At the rev-vdW-DF2//r2SCAN+rVV10 level, the reaction Ru(dmbd)(CO)3 → Ru(CO)3* + dmbd* (Ru(dmbd)(CO)3 = tricarbonyl(2,3-dimethylbutadiene)ruthenium) at a full inhibitor layer of aniline (bound by aniline → C6H6N* + ½ H2; 4.5 per nm²) on bare TiN(100) (1.78 nm² cell) (remark: not checked against measurements; from a constrained structure, not a true saddle; the inhibitors move aside, over an unknown barrier) shows a transition-state energy relative to the separated reactants of 5.85 eV and a transition-state energy difference between the inhibited and uninhibited surfaces (inhibited − uninhibited, each at its best site) of 6.35 eV.
According to HSE06 on r2SCAN geometries, a Zn atom (with a share of the trapped electrons; neighbours O at 2.01, 2.20 and 2.27 Å; nearest metal Zn at 2.49 Å; 2.59 Å from the defect) at interstitial H (charge -1; as a hydroxyl; nearest metals Zn at 2.5 Å, Ga at 2.6 Å, Zn at 2.6 Å, Zn at 2.6 Å and Zn at 2.6 Å) in amorphous Ga-Zn-O with Ga:Zn = 1:1 (remark: such values missed their lab check; a learned potential made the glass; it may ionize in a larger cell; metals trap two of the electrons, and in HSE06 such forms are almost never as stable as charge +1; includes a lasting rearrangement of the glass; the sign means little, as η is near 1) has a C_Q(⁶⁷Zn) of 21.0 MHz and an asymmetry parameter η of the electric field gradient tensor of 0.97.
At the r2SCAN-D4//ωB97X-D3(BJ) level, the gas-phase DI channel e⁻ + IrH2F → 2e⁻ + IrH2⁺ + F (remark: not checked against measurements) shows a thermochemical threshold Eth(0 K) of 12.98 eV.
According to HSE06 on r2SCAN geometries, a Ga atom (neighbours O at 1.83, 1.84 and 1.84 Å; H at 1.65 Å; nearest metal Zn at 2.88 Å; 1.65 Å from the defect) at an O vacancy holding one H (charge -1; as H on metal; the missing O was bonded to 1 Ga and 2 Zn; nearest metals Ga at 1.9 Å, Zn at 2.0 Å, Zn at 2.5 Å, Zn at 3.5 Å and Zn at 3.6 Å) in amorphous 1:1:4 indium-gallium-zinc oxide (remark: such values missed their lab check; a learned potential made the glass; metals trap two of the electrons, and in HSE06 such forms are almost never as stable as charge +1; includes a lasting rearrangement of the glass) has a ⁷¹Ga quadrupole coupling C_Q (eQV_zz/h) of 13.0 MHz and an asymmetry parameter η of the electric field gradient tensor of 0.82.
According to LAK + Boltzmann transport with a constant mean free path, HfSiSe (No. 129) (r2SCAN-relaxed structure) (remark: not checked against measurements) has a transverse Lorentz-force magnetoresistance Δρ/ρ (mean over three axes, B × MFP = 100 T nm) of 5.3 %, a transverse Lorentz-force magnetoresistance Δρ/ρ (mean over three axes, B × MFP = 1000 T nm) of 150 %, an orbital Δρ∥/ρ0 averaged over three axes at Bℓ = 100 T·nm of 3.4 % and an orbital Δρ∥/ρ0 averaged over three axes at Bℓ = 1000 T·nm of 43 %.
According to scalar-relativistic PBE0, a neutral Br atom interacting with a neutral Pd atom in vacuum (lowest potential curve found, separated-atom asymptote set to zero) (remark: not checked against measurements) has an energy relative to the separated atoms at R = 1.3 Å of 42.82 eV, an energy relative to the separated atoms at R = 1.4 Å of 26.32 eV, an energy relative to the separated atoms at R = 1.5 Å of 15.72 eV, an energy relative to the separated atoms at R = 1.6 Å of 8.859 eV, an energy relative to the separated atoms at R = 1.8 Å of 1.579 eV and an energy relative to the separated atoms at R = 2 Å of -1.365 eV.
At the B2GP-PLYP-D3(BJ)//ωB97X-D3(BJ) level, the gas-phase ion-pair formation e⁻ + GeMe2Et → GeMe2⁻ + C2H5⁺ + e⁻ (remark: not checked against measurements) shows a thermochemical threshold Eth(0 K) of 9.50 eV.
At the DD-r2SCAN level, Mg on Si's site in diamond cubic Si (Fd-3m) (in its lowest form at each charge) shows an isotropic elastic dipole in charge state -2 with the Fermi level at the VBM (positive for lattice expansion) of 6.6 eV.
According to r²SCAN, an O atom (bonded to 3 Ga; 3.35 Å from the defect) at an O vacancy (charge +2; the missing O was bonded to 3 Ga; nearest metals Ga at 2.0 Å, Ga at 2.1 Å, Ga at 2.2 Å, Ga at 2.9 Å and Ga at 3.5 Å) in amorphous 1:4:1 indium-gallium-zinc oxide (remark: not checked against measurements; a learned potential made the glass; includes a lasting rearrangement of the glass; without the cell's charged background, about 0.2 eV higher per unit of positive charge; with the core hole its sign may differ) has an initial-state chemical shift of the O 1s binding energy from its mean in the defect-free film of 0.48 eV and an initial-state oxygen 1s core-electron binding energy minus that of the same atom without the defect of 0.28 eV.
At the LAK on r2SCAN geometries level, R3m-phase InGaZnO4 doped on the Ga site at Y/(Y + Ga) = 25 at.% (3.1×10²¹ Y atoms/cm³) (gallium and zinc occupying different crystal layers, neutral dopant superlattice, r2SCAN cell parameters of the undoped host, SOC excluded) (remark: not checked against measurements) shows a conduction band velocity normalized to the undoped band's at the level one electron per dopant would reach (corrected for the dopant array's band folding) of 1.04, a spectral weight of the unfolded conduction band at the level corresponding to one electron per dopant of 85 %, an Y-derived fraction of the conduction band (CB) at the nominal Fermi level for one electron per impurity of 3.4 % and a site-projected conduction-band weight (replaced atom, before doping, at the level reached with one electron per dopant) of 4.5 %.
According to LDA, o-Hf0.5Zr0.5O2 (Pca2₁, polar) ((001)-oriented film at -3% epitaxial strain, biaxial, one Hf16Zr16O64 special quasirandom structure, uniform switching through the Pbcm phase, oxygen ions passing through the cation planes) (remark: not checked against measurements) has a barrier height for polarization switching of 111.2 meV per formula unit and a half of the polarisation reversal 2P_s along the c-axis of 66.2 μC cm⁻².
At the r²SCAN level, H at an interstitial site in amorphous In-Ga-Zn oxide (In:Ga:Zn = 2:2:1 at. ratio) (realization no. 4 of the 168-atom cell) (remark: a learned potential made the glass; the activation energy is too high, to judge by measurements) shows an effective long-range hopping barrier with the deepest site as energy zero, charge +1 of 1.33 eV.
According to ωB97M-V//ωB97X-D3(BJ), the gas-phase dissociation Zr(NH2)(NMe2)⁺ → Zr(NMe2)⁺ (rearranged) + NH2 (remark: not checked against measurements) has an E_diss at 0 K of 4.33 eV.
According to r²SCAN, Rh substituting for Al at the Σ5 (310)[001] symmetric tilt grain boundary in CsCl-type RhAl (substituting on the most compressed Al site, one antisite atom per 0.84 nm²) (remark: not checked against measurements) has an energy change on moving the solute from a substitutional site in bulk RhAl to the segregation site of 0.41 eV.
At the r²SCAN level, interstitial H2 in a-InGaZnO with In:Ga:Zn = 4:2:3 (mean of void-adjacent sites) (remark: a learned potential made the glass; not checked against measurements) shows a minimum activation energy for one-step splitting of H2 into one metal-bonded H and one OH group at charge 0 of 0.46 eV and a lowest single-hop migration barrier of H2 in charge state 0 of 1.48 eV.
According to r2SCAN+rVV10, HfCl4 adsorbed on monolayer MoS2 (freestanding) (intact molecule, surface coverage 0.72 nm^-2) (remark: not checked against measurements) has an adsorbate binding energy Eb (more negative = stronger binding) of -0.44 eV.